crystal; space group; system; theory; remark; result
Si(001)-(2×1) slab with the remaining surface sites passivated by hydrogen; -; band of the rock of GeH3 bonded to Ge (2 modes per cell) at the reacting site after the step Ge2H6(g) → Ge2H5* + H* (at the two atoms of one dimer (bare Si and bare Ge)), slab model with a cell area of 2.4 nm²; rev-vdW-DF2; "not checked against measurements; the product may have lower forms"; IR intensity per cell from the dynamic dipole normal to the surface 7.3 km/mol
β-PbF2 (111) surface; -; reaction Pb* + F* + SiBr4(g) → PbBr* + SiFBr3(g) at a top Pb atom (originally bonded to 7 F), in-plane supercell area: 1.35 nm2; HSE06-D3(BJ)//r²SCAN+rVV10; "not checked against measurements; may include a rearrangement of the surface"; ligand uptake energy (negative = exothermic) -0.92 eV
amorphous indium-gallium oxide (1:5 In:Ga); -; "Ga atom (bonded to 4 O; 2.86 Å from the defect) at an O vacancy (charge 0; the missing O was bonded to 1 In and 2 Ga; nearest metals Ga at 1.4 Å, In at 2.0 Å, Ga at 2.7 Å, Ga at 2.9 Å and Ga at 3.3 Å)"; DFT-r2SCAN; "not checked against measurements; a learned potential made the glass; with the core hole its sign may differ"; "ΔEB(Ga 1s, initial state) with respect to the pristine-film Ga average 0.04 eV; defect-induced initial-state shift in the Ga 1s binding energy of the same atom 0.25 eV"
monoclinic hafnia; -; indium–hydrogen defect pair (In_Hf–H_i), charge +1, spin 1/2, about C1 symmetry, nucleus: Hf with 7 O at 2.05 to 2.27 Å, 2.11 Å from the atom with the most spin; DD-PBE0 on HSE06 geometries; -; spin density integrated over the atom's Voronoi cell -0.007 electrons
hydroxylated α-cristobalite SiO2(101) (single silanols, 4.9 OH/nm²); -; "reaction O-AlMe2* + AcOH → O-AlMe(OAc)* + CH4 (co-reactant's ligand exchange; following O-H* + AlMe3 → O-AlMe2* + CH4; the grafted Al is bonded to one O and one OH of the surface), computational cell spanning 1.63 nm^2"; rev-vdW-DF2//r²SCAN+rVV10; not checked against measurements; "reaction energy from separated reactants to separated products -1.95 eV; E_rxn at the preferred site among those considered (non-interacting reactants to non-interacting products) -2.01 eV; reaction energy ΔE from non-interacting reactants to adsorbed products, desorption not included -2.10 eV; energy required to desorb the gaseous product 0.15 eV"
a shorted capacitor of wurtzite Al0.67Sc0.33N (0001) between Mo(110) electrodes; -; 8 cation planes thick, ordered alloy with zigzag chains of the rarer cation, at +2% biaxial strain, bcc Mo strained to fit the film, abrupt single-domain model; r²SCAN+rVV10; "the same calculation in HSE06 missed its lab check; the electrode is strained by up to 5.7%"; "electron Schottky barrier height with polarization pointing away from the interface 0.77 eV; n-type Schottky barrier with polarisation pointing towards the interface 1.02 eV; p-type SBH (polarization away from the interface) 2.07 eV; φBp at the interface where P points from the film into the electrode 1.82 eV"
the reaction HCHO* → CH2* + O* on Ru(0001) precovered with 1.9 (Cp) per nm²; -; 1.59 nm² cell; r²SCAN+rVV10//rev-vdW-DF2; the same calculation in rev-vdW-DF2 missed its lab check on clean surfaces' barriers; "barrier height from the adsorbed reactant to the transition state 1.08 eV; reverse Ea relative to isolated adsorbed products 2.13 eV"
zinc-blende GaAs; F-43m; As on Ga's site next to Be on Ga's site, charge +1, atom: As with 4 As at 2.48 to 2.49 Å, part of the defect; r²SCAN ΔSCF; "such values missed their lab check; one k-point can split like atoms by about 0.3 eV"; initial-state contribution to the As 3d core-level shift relative to the perfect crystal 2.39 eV
gaseous MoCl5(NHMe2); -; name: pentachloro(dimethylamine)molybdenum; binary-encounter-Bethe (BEB) theory on G0W0 levels//ωB97X-D3(BJ); not checked against measurements; "maximum total ionisation cross section by electron impact 31.5 Å²; electron kinetic energy at the ionisation cross-section peak (E_peak) 70 eV"
copper; Fm-3m, No. 225; Ni on Cu's site at the 1/2⟨110⟩ 60° dislocation, slip vector 1/2⟨110⟩ on (111), line sense along ⟨110⟩, one defect per 7.6 Å of dislocation length; DFT-PBEsol; -; "Ni nearest-neighbour distance in bulk 2.51 angstrom; Löwdin charge of Ni in the bulk 0.01 e"
magnesia; -; mercury-on-magnesium substitution (HgMg), charge -1, spin 1/2, about Oh symmetry, nucleus: O with 6 Mg at 2.10 to 2.11 Å, 3.64 Å from the atom with the most spin, mean of 8 alike; PBEsol on HSE06 geometries; -; "¹⁷O isotropic hyperfine coupling constant -9.55 MHz; A_dip(¹⁷O) (A∥ = A_iso + 2A_dip) -0.24 MHz; nuclear quadrupole coupling constant of ¹⁷O -0.03 MHz; spin density integrated over the atom's Voronoi cell 0.002 electrons"
amorphous gallium-zinc oxide (5:1 Ga:Zn); -; "O atom (bonded to 2 Ga and 1 Zn; 2.62 Å from the defect) at an O vacancy (charge +2; the missing O was bonded to 3 Ga and 1 Zn; nearest metals Ga at 1.9 Å, Ga at 2.3 Å, Zn at 2.5 Å, Ga at 2.8 Å and Ga at 3.0 Å)"; DFT-r2SCAN; "such values missed their lab check; a learned potential made the glass; includes a lasting rearrangement of the glass"; "¹⁷O QCC (C_Q) 4.61 MHz; asymmetry parameter η of the electric field gradient tensor 0.54"